First-principles data

According to HSE06@PBE, a sheet of ZrSnS4 (+1.6% uniaxial strain in its plane, at right angles to a shortest lattice vector) has an electron affinity of 6.04 eV.
At the rev-vdW-DF2 level, GeBi<sub>2</sub>Ga<sub>2</sub>Te<sub>7</sub> [P3m1] (under 3 GPa pressure) shows a volume of 28.0 Å³/atom.